We ran RPBE//rev-vdW-DF2 on SiH<sub>3</sub>OC(CH<sub>3</sub>)(CHC(CH<sub>3</sub>)(O))* → SiH<sub>2</sub>OC(CH<sub>3</sub>)(CHC(CH<sub>3</sub>)(O))* + H* on Co/Si-terminated CoSi(100) (remark: it probably has a faster way to split) and found that its TS energy vs. gas-phase reactant is -0.90 eV.

We ran r2SCAN+rVV10//rev-vdW-DF2 on the reaction RuO3* → RuO2* + O* on Ru(0001) precovered with 9.8 O per nm² (1.02 nm² cell) (remark: the same calculation in rev-vdW-DF2 missed its lab check on clean surfaces' barriers; any barrier to entering the layer is left out) and found that its TS energy vs. gas-phase reactant is -3.47 eV.

When the reaction Si3H8* → SiH3SiH2* + SiH3* on Ru/Si-terminated CsCl-type RuSi(110) is calculated with optB88-vdW//rev-vdW-DF2 (remark: the same calculation in rev-vdW-DF2 missed its lab check; the barrier may be too low, as DFT didn't follow the whole path; it probably has a faster way to split), the TS energy vs. gas-phase reactant is -2.43 eV.

We ran r2SCAN+rVV10//rev-vdW-DF2 on the reaction Cu(acac)2* → Cu(acac)* + acac* on Al-terminated θ-CuAl2(001) precovered with 5.5 C2H5 per nm² (1.83 nm² cell, acac: acetylacetonate) (remark: the same calculation in rev-vdW-DF2 missed its lab check on clean surfaces' barriers; the surface itself rearranges; the layer rearranges into a higher form than its reference, and a lower one may exist; getting through the layer probably has a higher barrier) and found that its TS energy vs. gas-phase reactant is -0.70 eV.

We ran rev-vdW-DF2 on the reaction MoCp(CO)2(NO)* → MoCp(CO)2* + NO* on Mo(110) precovered with 1.7 (Cp) per nm² (supercell area of 1.75 nm²) (remark: this method missed its lab check on clean surfaces' barriers; the barrier may be too high, as the path starts above the reactants' lowest state) and found that its TS energy vs. gas-phase reactant is -5.63 eV.

We ran rev-vdW-DF2 on the reaction Rh(acac)3* → Rh(CH3C(O)CHC(CH2)O)(acac)2* + H* on Rh(111) precovered with 0.6 acac per nm² (1.57 nm² cell, acac: acetylacetonate) (remark: this method missed its lab check on clean surfaces' barriers; any barrier to entering the layer is left out) and found that its TS energy vs. gas-phase reactant is -2.12 eV.

When C<sub>2</sub>H<sub>6</sub>(ads) → C<sub>2</sub>H<sub>5</sub>(ads) + H(ads) on CoAl(110) with mixed Al/Co termination is calculated with RPBE//rev-vdW-DF2, the TS energy vs. gas-phase reactant is 1.02 eV.

We ran optB88-vdW//rev-vdW-DF2 on the reaction TiCpCl3* → TiCpCl2* + Cl* on Si-terminated C54-TiSi2(111) precovered with 18.4 Si per nm² (supercell area of 1.36 nm²) (remark: the same calculation in rev-vdW-DF2 missed its lab check on clean surfaces' barriers; the surface itself rearranges; the layer rearranges into a lower form than its reference; the layer is metastable; only an estimate, as no saddle converged; a reactant or product has no intact minimum) and found that its TS energy vs. gas-phase reactant is -1.35 eV and its ΔE<sub>TS</sub> relative to the clean surface (gas-phase reference for both) is -1.16 eV.

When the dissociation of adsorbed O<sub>2</sub> into 2 O adatoms on Ir(111) with PF<sub>3</sub> preadsorbed at 2.9 nm⁻² (supercell area of 1.03 nm²) is calculated with optB88-vdW//rev-vdW-DF2 (remark: the same calculation in rev-vdW-DF2 missed its lab check on clean surfaces' barriers; any barrier to entering the layer is left out), the TS energy vs. gas-phase reactant is -1.48 eV.

When SiF<sub>3</sub>CH<sub>3</sub>(ads) → SiF<sub>2</sub>CH<sub>3</sub>(ads) + F(ads) on NiSi(111) with mixed Ni/Si termination is calculated with RPBE//rev-vdW-DF2, the TS energy vs. gas-phase reactant is 1.21 eV.

We ran RPBE//rev-vdW-DF2 on SiI(CH<sub>3</sub>)<sub>3</sub>(ads) → Si(CH<sub>3</sub>)<sub>3</sub>(ads) + I(ads) on the Cu(111) surface and found that its TS energy vs. gas-phase reactant is 1.26 eV.

When the reaction Rh(C2H4)2(Cp)* → Rh(cyclo[CCHCHCHCH])(C2H4)2* + H* on Si-terminated MnP-type RhSi(011) (axes b < a < c) is calculated with RPBE//rev-vdW-DF2, the TS energy vs. gas-phase reactant is 1.02 eV.